We ran r2SCAN meta-GGA on the (100) surface of GePb2 (space group I-4m2) (9.3 Å film) (remark: doubtful) and found that its N(E) within ~0.2 eV of E$_F$ is 0.430 states/eV per atom. We ran PW91 on TiPdSi$_2$ (space group Pmn2$_1$, #31) and found that its N(E) within ~0.2 eV of E$_F$ is 0.441 states/eV per atom. We ran DFT (PBEsol) on the (010) AuCuSn$_2$ surface (space group Imm2, #44) (15.7 Å slab) and found that its N(E) within ~0.2 eV of E$_F$ is 0.450 states/eV per atom. When the (100) HfPtGe$_2$ surface (space group Pmn2$_1$, #31) (5.7 Å slab) is calculated with DFT (PBE) (remark: doubtful), the N(E) within ~0.2 eV of E$_F$ is 0.302 states/eV per atom. We ran BLYP on a slab model of the (010) surface of TaMo (approx. thickness: 14 Å, orientation: {110} (parent cubic basis), substitution: Ti for outermost Ta) and found that its N(E) within ~0.2 eV of E$_F$ is 0.969 states/eV per atom. We ran DFT (PBEsol) on the (100) surface of TiNbO4 (space group I-4m2) (3.9 Å film) and found that its N(E) within ~0.2 eV of E$_F$ is 0.387 states/eV per atom. When FeNi$_6$ (space group C2/m, #12) is calculated with DFT (PBEsol), the N(E) within ~0.2 eV of E$_F$ is 1.288 states/eV per atom, the spin polarization near the Fermi level is -72.94 % and the largest local magnetic moment (spin contribution) is 2.722 μB. When the (10$\bar{1}$0) TaNb$_2$C$_3$ surface (space group P$\bar{3}$m1, #164) (5.4 Å slab) is calculated with DFT (PBE), the N(E) within ~0.2 eV of E$_F$ is 0.356 states/eV per atom. When the (11-20) surface of delafossite PdCoO2 (space group R-3m) (7.0 Å film) is calculated with DFT-LDA, the N(E) within ~0.2 eV of E$_F$ is 0.552 states/eV per atom. We ran MS2 on the (010) TiGeSi surface (space group Fdd2, #43) (10.8 Å slab) and found that its N(E) within ~0.2 eV of E$_F$ is 0.622 states/eV per atom. We ran DFT (PBEsol) on hexagonal close-packed Ru and found that its N(E) within ~0.2 eV of E$_F$ is 0.790 states/eV per atom. We ran r2SCAN meta-GGA on a (100) film of MnP (about 8 Å thick, with Te for the outermost P) and found that its N(E) within ~0.2 eV of E$_F$ is 0.461 states/eV per atom, its spin polarization near the Fermi level is -28.95 % and its largest local magnetic moment (spin contribution) is 3.080 μB.